Computed values

Compound  Case  Theory  Remark  Result
transition state of the gas-phase abstraction Rh(EtCp)(chd) + OH → Rh(cyclo[C(CH2CH2)CHCHCHCH])(chd) + H2O  doublet path; chd: 1,3-cyclohexadiene  ωB97X-D3(BJ)  -  unsigned imaginary frequency ν_i 960 cm-1; sum of Hirshfeld charges on the atoms of the first reactant 0.14 e; sum of atomic spin populations over the first reactant 0.39
transition structure for formation of WH₂F₄ and SiH₃F via gas-phase ligand exchange of WHF₅ with SiH₄  singlet reaction channel  ωB97X-D3(BJ)  -  unsigned imaginary frequency ν_i 200 cm-1; bond length d_W–Si of the additional bond between the two reacting species 2.96 Å; Mayer bond order of the additional W–Si bond between the two reactants 0.22; sum of Hirshfeld charges on the atoms of the first reactant -0.10 e
transition state of the gas-phase ligand exchange Ni(CH2CHCH2)Cp + Al(C2H5)3 → Ni(C2H5)Cp + Al(CH2CHCH2)(C2H5)2  singlet channel, step 2 out of 2  ωB97X-D3(BJ)  spin-contaminated  unsigned imaginary frequency ν_i 127 cm-1; bond length d_Ni–Al of the additional bond between the two reacting species 2.70 Å; Mayer bond order of the additional Ni–Al bond between the two reactants 0.19; bond length d_Ni–C of the additional bond between the two reacting species 2.19 Å; Mayer bond order of the additional Ni–C bond between the two reactants 0.29; bond length d_Ni–H of the additional bond between the two reacting species 1.78 Å
transition state of the gas-phase protolysis WH2Cp2 + CH3C(O)OH → WH2(CH3C(O)O)Cp + CpH  singlet reaction channel  ωB97X-D3(BJ)  -  unsigned imaginary frequency ν_i 256 cm-1; bond length d_W–H of the additional bond between the two reacting species 2.33 Å; Mayer bond order of the additional W–H bond between the two reactants 0.14; sum of Hirshfeld charges on the atoms of the first reactant 0.50 e